Calculated properties

[r2SCAN+rVV10] β-Si3N4(0001) with 6.0 F and 6.0 NH per nm², etch step (*N)2SiF2 + H2O(g) → (*N)SiF2(OH) + *NH (H2O breaking the Si-N back bond; once the site has reacted with 1 HF; the site also has a dative bond to *NH2), 1.50 nm² cell (remark: not checked against measurements; other bonds change too): E(product) − E(separated reactants) = -1.24 eV, ΔEr for the best of the sites examined (separated reactants to product) = -1.42 eV
[rev-vdW-DF2] the reaction Al(N(CH3)2)2(EtCp)* → Al(N(CH3)2)2* + (EtCp)* on Al-terminated NiAl(100) (remark: this method puts whole depositions too far uphill; an adsorbate's ring lies on the surface, and has nearly left its metal): reaction energy E_rxn, non-interacting separate adsorbates = -0.54 eV
[HSE06-D3(BJ)//r2SCAN+rVV10] (111) surface of germanium with one H atop every top-layer Ge atom, etch step (*Ge)GeBr3 + Br(g) → *Ge• + GeBr4(g) (Br• breaking the last Ge-Ge back bond; once the site has reacted with 2 HBr), 1.25 nm² surface cell (remark: not checked against measurements; its electronic state is in doubt; without the halogen atom's spin-orbit coupling): ΔE_rxn (separated reactants → adsorbed products, before desorption) = -1.83 eV
[r2SCAN+rVV10] hydroxylated α-Al2O3(0001), with 15.3 bridging OH per nm², reaction O-GaEt2* + H2O → O-GaEt(OH)* + C2H6 (co-reactant's ligand exchange; following O-H* + GaEt3 → O-GaEt2* + C2H6; the grafted Ga is bonded to one O and one OH of the surface), 1.37 nm² cell (remark: not checked against measurements): E_rxn (non-interacting reactants to non-interacting products) = -1.19 eV, energy of the adsorbed products relative to the separated reactants, prior to desorption = -1.44 eV, desorption energy of the gas-phase product = 0.25 eV
[optB88-vdW//rev-vdW-DF2] MoF4* → MoF3* + F* on Si-terminated Mo3Si(110) with 17.7 Si/nm² preadsorbed, surface cell area 1.35 nm² (remark: this method puts whole depositions too far uphill; the surface itself rearranges; an adsorbed state may be short-lived; the search may have missed a lower arrangement of the layer): reaction energy E_rxn, non-interacting separate adsorbates = -1.27 eV
[PBE0-D3(BJ) on r2SCAN+rVV10 geometries] glassy GeSe, reaction Ge-Ge + HCl → Ge-Cl + H-Ge of one molecule with one Ge-Ge bond, reacting bond 2.58 Å long, chosen for a low transition-state energy, attacked atom Ge bonded to 3 Se and 1 Ge, leaving atom Ge bonded to 1 Se and 2 Ge, angles 93° and 97° to the bond (remark: the same calculation in r2SCAN+rVV10 missed its lab check on reaction energies; a learned potential made the glass; the attacked bond doesn't fully break): energy change on reaction, starting from the free gas and the gas-free glass (negative when favoured) = 0.25 eV
[RPBE//rev-vdW-DF2] SiFI3* → SiI3* + F* on Si-terminated HfSi(210) (b < c < a) (remark: not checked against measurements; an adsorbate has partly split): reaction energy E_rxn, non-interacting separate adsorbates = -0.53 eV
[r2SCAN+rVV10//rev-vdW-DF2] reaction cyclo[CH(SiH2)CHCHCHCH]* → (Cp)* + SiH2* on Si-terminated Mo5Si3(110) (remark: not checked against measurements): reaction energy E_rxn, non-interacting separate adsorbates = 0.58 eV